Task: estimate the HSE06-D3(BJ)//r2SCAN+rVV10 result for the reaction O-H* + Co(iPr-amd)2 → O-Co(iPr-amd)* + HiPr-amd (Co(iPr-amd)2 = bis(N,N'-diisopropylacetamidinato)cobalt) on amorphous SiO$_2$ with 4.1×10¹⁴ OH/cm² (1.45 nm² supercell) (remark: r2SCAN+rVV10 missed its lab check on barriers; from a constrained structure, not a true saddle; one patch of a glass that a learned potential made; the slab has a lower form).
Answer: activation barrier (from the adsorbed state) 0.54 eV and transition-state energy (relative to the separated reactants) -0.98 eV

Q: What does transition-state theory on r2SCAN+rVV10 give for the reaction Mo(cht)(CO)3 → Mo(cht)(CO)2* + CO* (Mo(cht)(CO)3 = tricarbonyl(cycloheptatriene)molybdenum) at a full inhibitor layer of aniline (bound by aniline → C6H6N* + ½ H2; 2.6 per nm²) on bare Mo(110) slab (1.54 nm² surface unit cell, gas-phase pressure of 10 Pa) (remark: not checked against measurements; from a constrained structure, not a true saddle; the top is only an upper limit; the top may be a constrained point on the way into the layer; with estimated vibrations)?
A: The Arrhenius activation energy of the reaction from the adsorbed state (250 °C) is 2.42 eV, the log10 of the rate constant of the reaction from the adsorbed state in s⁻¹ (250 °C) is -13.6, the log10 of the reverse rate constant in s⁻¹ (250 °C) is -9.2 and the log10 of the reaction probability per collision (250 °C) is -25.5.

Task: estimate the r2SCAN+rVV10 result for the reaction [C6H4N3]* + Hf(NMe2)4 → NMe2* + [C6H4N3]Hf(NMe2)3* (Hf(NMe2)4 = tetrakis(dimethylamido)hafnium) at a full inhibitor layer of benzotriazole (bound by benzotriazole + OH* → C6H4N3* + H2O; 4.2 per nm²) on amorphous HfO$_2$ with 6.7×10¹⁴ OH/cm² (1.19 nm² supercell) (remark: not checked against measurements; a product has no bond to the surface, and might desorb; one patch of a glass that a learned potential made).
Answer: reaction energy (from the separated reactants to the adsorbed products) -0.57 eV

Task: estimate the transition-state theory on optB88-vdW//r2SCAN+rVV10 result for the reaction [C4H9S]* + MoO2Cl2 → Cl* + [C4H9S]MoO2Cl at a full inhibitor layer of butanethiol (bound by BuSH → C4H9S* + ½ H2; 5.7 per nm²), less one molecule per cell, on (2×2)-O/Ru(0001) with 1/4 ML of O at hcp sites (1.76 nm² surface unit cell, gas-phase pressure of 10 Pa) (remark: not checked against measurements; the reference layer relaxed to a lower form; with estimated vibrations).
Answer: Arrhenius activation energy of desorption of the gaseous product (400 °C) 1.51 eV and log10 of the rate constant of desorption of the gaseous product in s⁻¹ (400 °C) 7.5

Task: estimate the transition-state theory on r2SCAN+rVV10 result for MoO2Cl2 adsorbed on a full inhibitor layer of butanoic acid (bound by nPrCOOH → C4H7O2* + ½ H2; 5.6 per nm²), less one molecule per cell, on clean TiN(100) surface (1.78 nm² supercell) (remark: not checked against measurements; it binds more strongly between the inhibitors; the adsorbed precursor is ionized, so this holds only at about one per cell; with estimated vibrations).
Answer: Arrhenius activation energy of molecular desorption (400 °C) 0.65 eV, log10 of the prefactor of molecular desorption in s⁻¹ (400 °C) 16.4, log10 of the rate constant of molecular desorption in s⁻¹ (250 °C) 10.2, log10 of the rate constant of molecular desorption in s⁻¹ (400 °C) 11.6 and log10 of the rate constant of molecular desorption in s⁻¹ (550 °C) 12.5

Q: What does optB88-vdW//r2SCAN+rVV10 give for the reaction Ru(EtCp)2 → C14H17Ru* + H* (by C-H scission, on the surface's metal atoms; Ru(EtCp)2 = bis(ethylcyclopentadienyl)ruthenium) on W(110) with a (2×1) overlayer of 0.5 ML O in threefold hollow sites (1.13 nm² supercell) (remark: r2SCAN+rVV10 missed its lab check on barriers)?
A: The activation barrier (from the adsorbed state) is 0.67 eV and the transition-state energy (relative to the separated reactants) is -0.40 eV.

Task: estimate the rev-vdW-DF2//r2SCAN+rVV10 result for the reaction [C6H6N]* + SiH2(NEt2)2 → NEt2* + [C6H6N]SiH2(NEt2) (SiH2(NEt2)2 = bis(diethylamino)silane) at a full inhibitor layer of aniline (bound by aniline → C6H6N* + ½ H2; 5.4 per nm²) on bare Cu(111) slab (1.48 nm² supercell) (remark: not checked against measurements; a higher saddle may lie on the way; a surface atom is drawn up, over an unknown barrier; an unconfirmed saddle; the top may be a constrained point on the way into the layer).
Answer: transition-state energy (relative to the separated reactants) 2.08 eV and activation barrier (from the adsorbed state) 2.58 eV

Task: estimate the transition-state theory on r2SCAN+rVV10 result for the reaction Si-H* + GeCl4 → Si-Cl* + GeHCl3 on Si(110):H with one Si–H bond per top-layer atom (1.25 nm² surface unit cell, gas-phase pressure of 10 Pa) (remark: this method missed its lab check on sticking probabilities).
Answer: Arrhenius activation energy of the reaction from the adsorbed state (250 °C) 1.73 eV, log10 of the prefactor of the reaction from the adsorbed state in s⁻¹ (250 °C) 12.1, log10 of the rate constant of the reaction from the adsorbed state in s⁻¹ (250 °C) -4.6, log10 of the reverse rate constant in s⁻¹ (250 °C) -8.6 and log10 of the reaction probability per collision (250 °C) -18.4

Q: What does transition-state theory on optB88-vdW//r2SCAN+rVV10 give for (1-ethyl-1,4-cyclohexadiene)(ethylbenzene)ruthenium adsorbed on F/NH-terminated amorphous Si$_3$N$_4$ (4.3 F nm⁻², 4.3 NH nm⁻²) (1.16 nm² surface unit cell, gas-phase pressure of 10 Pa) (remark: not checked against measurements; crowded by its periodic images; one patch of a glass that a learned potential made; the slab has a lower form)?
A: The log10 of the equilibrium fractional coverage by the intact molecule, ignoring reactions (250 °C) is -3.6.

Task: estimate the transition-state theory on r2SCAN+rVV10 result for bis(ethylcyclopentadienyl)ruthenium adsorbed on a full inhibitor layer of acetylacetone (enol) (bound by Hacac + OH* → C5H7O2* + H2O; 2.5 per nm²), less one molecule per cell, on disordered RuO$_2$ layer on Ru(0001), with 3.8 OH per nm² (a model of ruthenium's native oxide) (1.57 nm² surface unit cell, gas-phase pressure of 10 Pa) (remark: not checked against measurements; one patch of a glass that a learned potential made; with estimated vibrations).
Answer: log10 of the equilibrium fractional coverage by the intact molecule, ignoring reactions (250 °C) -2.8